Computed values

Calculations on one N₂ molecule on free-standing graphene with a 10-atom vacancy cluster (two fused rings) edged by 8 C-H groups (one H per rim carbon) with RPBE-D3(0) on r2SCAN+rVV10 geometries (remark: r2SCAN+rVV10 missed its lab check on the few such cases measured; partly strain, at r2SCAN+rVV10's lattice constant) yield a ΔE‡ for passage through the sheet from the physisorption well of 0.13 eV.
With RPBE-D3(0) on r2SCAN+rVV10 geometries, we obtain for one H2S molecule on free-standing monolayer h-BN with a triangular nine-atom hole (six B and three N) whose 9 rim atoms each carry one H (remark: r2SCAN+rVV10 missed its lab check on the few such cases measured; partly strain, at r2SCAN+rVV10's lattice constant) a ΔE‡ for passage through the sheet from the physisorption well of 0.33 eV.